Calculations on a neutral Mn-on-Ti antisite in TiMn2Al in Fm-3m (32-atom cell, from the pure elements) with PET-OMat-S (machine-learned potential) yield a formation energy of 0.98 eV.
With mBEEF, we obtain for a neutral barium-site vacancy in Ba1 Cs2 S4 Th1 in P2/m (32-atom simulation cell, with respect to the elemental phases) (remark: doubtful: it includes the strain energy of another functional's geometry) a formation energy of 7.90 eV.
Calculations on a neutral magnesium antisite on the copper site in Cu1 Mg1 Sc1 Zn1 in F-43m (32-atom simulation cell, with respect to the elemental phases) with PET-OMAD-S (machine-learned potential) yield a formation energy of 0.65 eV.
Calculations on a neutral Al vacancy (site 2 of 3) in TiRh4Al3 in P4/mmm (32-atom cell, from the pure elements) with r2SCAN meta-GGA yield a formation energy of 2.37 eV.